DFT results

[DD-RSH-CAM] α-quartz GeO2 in P3121, Rh on Ge's site: distance from the Rh atom to its nearest neighbour, O (charge 0) = 1.83 Å, displacement of the Rh atom from the lattice site (charge 0) = 0.35 Å, distance from the Rh atom to its nearest neighbour, O (charge -1) = 1.92 Å, displacement of the Rh atom from the lattice site (charge -1) = 0.05 Å, distance from the Rh atom to its nearest neighbour, O (charge -2) = 1.99 Å, displacement of the Rh atom from the lattice site (charge -2) = 0.34 Å